Q: What does transition-state theory on optB88-vdW//r2SCAN+rVV10 (no better than guessing on published processes) give for the initial uptake of dichlorobis(cyclopentadienyl)hafnium with no inhibitor on bare cubic TaN(100), distorted versus amorphous SiO2 with 4.1 OH per nm² (precursor supplied at 10 Pa) (remark: r2SCAN+rVV10 missed its lab check on sticking probabilities; first steps on ideal surfaces, not a film's selectivity; one patch of a glass that a learned potential made; the limits are for a further step that takes 1 s or no time; the reference surface relaxed to a lower form; the slab has a lower form; this approach missed its lab check on selectivity; uptake on SiO2 may be too low; uptake on TaN(100) may be too high)?
A: The lower limit of the base-10 logarithm of the rate of uptake on TaN(100) relative to that on SiO2 at 150 °C is 0.0 and the upper limit of lg(R_TaN(100)/R_SiO2) at T = 150 °C is 1.1.